First-principles data

Calculations on an O atom (bonded to 2 In, 1 Ga and 1 Zn; 2.58 Å from the defect) at an O vacancy holding one H (charge +1; as H on metal; the missing O was bonded to 2 In and 2 Zn; nearest metals In at 2.0 Å, Zn at 2.2 Å, Zn at 2.2 Å, In at 2.6 Å and Zn at 3.2 Å) in a-InGaZnO<sub>4</sub> with LAK on r2SCAN geometries (remark: such values missed their lab check; a learned potential made the glass) yield a C_Q(¹⁷O) of -2.43 MHz.